formula & space group & case & method & surface energy σ [J/m2] \\
\hline
LiCrO2 & Pnma & (101) surface & r2SCAN+rVV10 & 1.4 \\